Computed values

DFT-r2SCAN predicts that Al at an interstitial site in orthorhombic ScCa₂O₃ [No. 71] (remark: with the framework broken) has a binding energy of a single interstitial Al atom of -5.72 eV.
DFT-r2SCAN predicts that Al at an interstitial site in orthorhombic IrTiO₄ [No. 65] has a binding energy of a single interstitial Al atom of 3.80 eV, a voltage for inserting one aluminum atom of 1.27 V, a relaxation volume Ω_rel of an interstitial aluminum atom of 8.9 Å³ and a change in total magnetization of the cell upon insertion of one Al atom of 2.34 Bohr magnetons.
DFT-r2SCAN gives interstitial Al in YMg4Pd [Pmma] (remark: with one Pd atom pushed out of its site, with the framework broken) a binding energy of a single interstitial Al atom of -0.56 eV.
DFT-r2SCAN predicts that Al at an interstitial site in hexagonal Hf₅Si₃N [No. 193] (remark: with the framework broken) has a binding energy of a single interstitial Al atom of -4.72 eV.
r2SCAN+rVV10 gives Al at an interstitial site in tetragonal SnGa₄Sb₂Te [No. 121] (remark: with one Ga atom pushed out of its site, may include the filling of a band, with the framework broken) a binding energy of a single interstitial Al atom of -1.88 eV.
DFT-r2SCAN gives Al at an interstitial site in hexagonal MoN₂ [No. 187] (remark: may include the filling of a band, with the framework broken) a binding energy of a single interstitial Al atom of -3.76 eV.
DFT-r2SCAN gives an Al self-interstitial in tetragonal Al₄Si [No. 87] (remark: with one Si atom pushed out of its site, with the framework broken) a binding energy of a single interstitial Al atom of -1.57 eV.
DFT-r2SCAN gives Al at an interstitial site in orthorhombic PbO₂ [No. 62] (remark: for that concentration alone, with the framework broken) a binding energy of a single interstitial Al atom of 6.78 eV.
DFT-r2SCAN gives Al at an interstitial site in orthorhombic ordered TiGe₁.₅Si₀.₅ [No. 20] (remark: with the framework broken) a binding energy of a single interstitial Al atom of -3.00 eV.
r2SCAN+rVV10 predicts that Al at an interstitial site in tetragonal Ga₂SiTe [No. 122] (remark: with one Ga atom pushed out of its site, may include the filling of a band, with the framework broken) has a binding energy of a single interstitial Al atom of -2.35 eV.
r2SCAN+rVV10 gives interstitial Al in HgCd4Te5 [R3m] (remark: may include the filling of a band, for that concentration alone, with the framework broken) a binding energy of a single interstitial Al atom of -1.26 eV.
DFT-r2SCAN gives Al at an interstitial site in orthorhombic Au₃Pd₄ [No. 71] a binding energy of a single interstitial Al atom of 0.36 eV, a voltage for inserting one aluminum atom of 0.12 V, a relaxation volume Ω_rel of an interstitial aluminum atom of 21.7 Å³ and a change in total magnetization of the cell upon insertion of one Al atom of 0.00 Bohr magnetons.
DFT-r2SCAN predicts that Al at an interstitial site in tetragonal Zr₃SiO₈ [No. 121] (remark: may include the filling of a band) has a binding energy of a single interstitial Al atom of -4.50 eV and a voltage for inserting one aluminum atom of -1.50 V.
MS2 gives Al at an interstitial site in tetragonal BeZnGe₂N₄ [No. 82] (remark: with one Be atom pushed out of its site, may include the filling of a band) a binding energy of a single interstitial Al atom of -4.27 eV and a voltage for inserting one aluminum atom of -1.42 V.
DFT-r2SCAN predicts that Al at an interstitial site in orthorhombic InZr₄N₂ [No. 63] has a binding energy of a single interstitial Al atom of -4.45 eV, a voltage for inserting one aluminum atom of -1.48 V, a relaxation volume Ω_rel of an interstitial aluminum atom of 20.1 Å³ and a change in total magnetization of the cell upon insertion of one Al atom of 0.00 Bohr magnetons.
DFT-r2SCAN predicts that Al at an interstitial site in hexagonal W₅N₆ [No. 193] has a binding energy of a single interstitial Al atom of -1.54 eV, a voltage for inserting one aluminum atom of -0.51 V, a relaxation volume Ω_rel of an interstitial aluminum atom of 3.4 Å³ and a change in total magnetization of the cell upon insertion of one Al atom of 0.00 Bohr magnetons.
DFT-r2SCAN predicts that interstitial Al in EuMgPd [Pnma] (remark: with one Pd atom pushed out of its site, with the framework broken) has a binding energy of a single interstitial Al atom of -1.30 eV.
DFT-r2SCAN gives Al at an interstitial site in orthorhombic Ti₃Se [No. 63] (remark: with one Se atom pushed out of its site, with the framework broken) a binding energy of a single interstitial Al atom of -1.78 eV.
DFT-r2SCAN predicts that interstitial Al in BaCu10P4 [C2/m] (remark: with one Cu atom pushed out of its site, with the framework broken) has a binding energy of a single interstitial Al atom of -0.02 eV.
DFT-r2SCAN gives Al at an interstitial site in tetragonal SnPd₆Hf [No. 123] a binding energy of a single interstitial Al atom of -1.45 eV, a voltage for inserting one aluminum atom of -0.48 V, a relaxation volume Ω_rel of an interstitial aluminum atom of 22.0 Å³ and a change in total magnetization of the cell upon insertion of one Al atom of 0.00 Bohr magnetons.
DFT-r2SCAN predicts that interstitial Al in Sr4Ti3O10 [I4/mmm] (remark: may include the filling of a band) has a binding energy of a single interstitial Al atom of -2.05 eV and a voltage for inserting one aluminum atom of -0.68 V.
r2SCAN+rVV10 gives interstitial Al in In2Se2S [I41md] (remark: may include the filling of a band, with the framework broken) a binding energy of a single interstitial Al atom of 0.14 eV.
DFT-r2SCAN gives interstitial Al in Hf8N5 [P-4m2] a binding energy of a single interstitial Al atom of -3.82 eV, a voltage for inserting one aluminum atom of -1.27 V, a relaxation volume Ω_rel of an interstitial aluminum atom of 16.4 Å³ and a change in total magnetization of the cell upon insertion of one Al atom of 0.00 Bohr magnetons.
DFT-r2SCAN predicts that Al at an interstitial site in orthorhombic W₅Nb [No. 65] has a binding energy of a single interstitial Al atom of -7.82 eV, a voltage for inserting one aluminum atom of -2.61 V, a relaxation volume Ω_rel of an interstitial aluminum atom of 23.1 Å³ and a change in total magnetization of the cell upon insertion of one Al atom of 0.00 Bohr magnetons.
DFT-r2SCAN gives Al at an interstitial site in orthorhombic Ti₄GeN₂ [No. 63] (remark: with one N atom pushed out of its site, with the framework broken) a binding energy of a single interstitial Al atom of -5.24 eV.
DFT-r2SCAN gives Al at an interstitial site in tetragonal Zr₄MgN₅ [No. 87] a binding energy of a single interstitial Al atom of -7.51 eV, a voltage for inserting one aluminum atom of -2.50 V, a relaxation volume Ω_rel of an interstitial aluminum atom of 17.1 Å³ and a change in total magnetization of the cell upon insertion of one Al atom of 0.00 Bohr magnetons.